Simulation summary

ScZr4In [Cmmm], (010) surface, 21.2 Å film by optB86b-vdW (remark: doubtful: it includes the strain energy of another functional's geometry) => surface energy 2.06 J/m²
MoNi2Si3 [R3m], (11-20) surface, 7.5 Å film by PBEsol => surface energy 2.02 J/m²